Compound  Case  Theory  Remark  Solute segregation energy to the lowest-energy site from a substitutional site in bulk Mo (negative if bound) [eV]
Ti at the Σ13 (431) symmetric tilt grain boundary about [1̄11] in bcc Mo  one solute atom per 1.01 nm²  r²SCAN  this method missed its lab check  -0.04